1. Ag2KSbSe4 [I-42m], neutral V(Se) defect, supercell of 32 atoms: CAM-B3LYP calculated gap between filled and empty levels 3.571 eV
2. SnSb2Te4 [R-3m], Ga(Sb) defect, 1 out of 8: rVV10 calculated gap between filled and empty levels 0.000 eV
3. AgLa2P2O [C2/m], Hg(Ag) defect, 1 out of 6: WC calculated gap between filled and empty levels 0.000 eV
4. CaF2 [Fm-3m], K substituting for Ca, 12.5% K: PBEsol+D3 calculated gap between filled and empty levels 0.000 eV
5. Ga6AlAs4Sb3 [Cm], Bi substituting for Sb (site 3 of 3), 1 in 9: HSE12s+SOC calculated gap between filled and empty levels 0.111 eV
6. In4BiTe2 [I41/amd], Cl substituting for Te, 1 in 8: WC calculated gap between filled and empty levels 0.000 eV
7. OsRb2F2Cl4 [C2/m], neutral Rb(i) defect, supercell of 36 atoms: HSE calculated gap between filled and empty levels 0.032 eV, net spin moment of the cell 7 μB, largest spin moment on one atom 1.171 μB
8. ordered In0.375Ga0.5Al0.125Sb [Cm], neutral Al(Ga) defect (site 3 of 4), supercell of 48 atoms: DFT-LDA calculated gap between filled and empty levels 0.000 eV
9. Cd4Zn3S5Te2 [R3m], neutral S vacancy (site 1 of 5), 42-atom cell: SOGGA calculated gap between filled and empty levels 0.000 eV
10. ordered Ga1.5Al0.5NP [P3m1], O(N) defect (next to 1 Al and 3 Ga), 1 out of 8: GGA-PBEsol calculated gap between filled and empty levels 0.000 eV
11. MoLi2NaF6 [R-3], O(F) defect, 1 out of 24: r²SCAN+D3(BJ) calculated gap between filled and empty levels 0.830 eV
12. AgLaSrS2Te [Cmcm], Bi(Te) defect, 25% Bi doping: HSE calculated gap between filled and empty levels 0.000 eV
13. ordered Hf0.8Zr0.2S0.2Te1.8, neutral V(Hf) defect (site 2 of 4) in a sheet, supercell of 30 atoms: GAM calculated gap between filled and empty levels 0.000 eV
14. LaGe2NbO8 [I-4], neutral V(Nb) defect, supercell of 60 atoms: TM calculated gap between filled and empty levels 0.000 eV
15. ilmenite-type ZnTiO3 [R-3], Ru substituting for Zn, 1 in 8: GGA-PBEsol calculated gap between filled and empty levels 0.813 eV
16. Sn3Ge8Si [Pmm2]: HSE calculated gap between filled and empty levels 0.046 eV
17. SrSi2-type barium disilicide, Na(Si) defect, 1 out of 16: vdW-DF-C09 calculated gap between filled and empty levels 0.000 eV
18. ordered Mg0.75Cd0.25Se [P-43m], P(Se) defect, 1 out of 16: HSE (remark: doubtful: a missing or small moment may come from starting with too little spin, or none) calculated gap between filled and empty levels 0.000 eV
19. ordered InAs0.625Sb0.375 [Pm], Ti(In) defect (site 8 of 8), 1 out of 16: GGA-PBEsol (remark: doubtful: the moment doesn't fit the electron count, so bands are partly filled on this k-mesh) calculated gap between filled and empty levels 0.000 eV
20. SnPbS2 [R-3m]: optB88-vdW calculated gap between filled and empty levels 0.195 eV
21. TlCr5S8 [C2/m], neutral Cr vacancy (site 3 of 3), 28-atom cell: HSE (remark: not the ground state; doubtful: the k-points may have missed a band edge, or a crossing of bands) calculated gap between filled and empty levels 0.190 eV
22. ordered Cd0.5Zn0.5S0.5Se0.5 [Pm], Bi(S) defect (site 1 of 4), 12.5% Bi doping: r²SCAN (remark: doubtful: the moment doesn't fit the electron count, so bands are partly filled on this k-mesh) calculated gap between filled and empty levels 0.000 eV
23. ordered W0.5Mo0.5S0.25Te1.75 [P3m1], neutral V(Te) defect (site 3 of 7), supercell of 36 atoms: r²SCAN calculated gap between filled and empty levels 0.050 eV
24. ordered Sn0.3125Ge0.3125Si0.375 [P1], Al(Sn) defect (site 1 of 5), 1 out of 10: r²SCAN-L calculated gap between filled and empty levels 0.000 eV
25. Na2SiTeO6 [R3], neutral Si(Te) defect, supercell of 40 atoms: r²SCAN+D3(BJ) calculated gap between filled and empty levels 1.490 eV
26. ordered Ga0.5Al0.5Sb [R3m], Ge(Ga) defect (site 2 of 2), 1 out of 8: PBEsol+D3(BJ) calculated gap between filled and empty levels 0.000 eV
27. corundum-type indium sulfide, Bi(S) defect, 1 out of 18: r²SCAN (remark: doubtful: the moment doesn't fit the electron count, so bands are partly filled on this k-mesh) calculated gap between filled and empty levels 0.000 eV
28. Ge [P43212], Te substituting for Ge (site 2 of 2), 4.17% Te: HSE calculated gap between filled and empty levels 0.000 eV
29. LiHTe [Pmc2_1], P(Te) defect (site 2 of 2), 25% P doping: DFT-LDA calculated gap between filled and empty levels 0.000 eV
30. Pt2TiS5Se [P3m1], I(Se) defect, 1 out of 4: DFT-LDA calculated gap between filled and empty levels 0.000 eV
31. hexagonal tungsten disilicide, Ge(Si) defect, 1 out of 18: r²SCAN calculated gap between filled and empty levels 0.103 eV
32. In5Al2As4Sb3 [Cm], neutral Al vacancy (next to 3 As and 1 Sb), 28-atom cell: AM05 calculated gap between filled and empty levels 0.000 eV